Computed values

When RhPd5V2 (space group I4/mmm) is calculated with GGA-PBEsol, the lowest zone-center optical phonon frequency (negative if imaginary) is -39.22 1/cm.

When AgLaMg4 (space group P4/mmm) is calculated with HSE, the lowest zone-center optical phonon frequency (negative if imaginary) is 65.14 1/cm.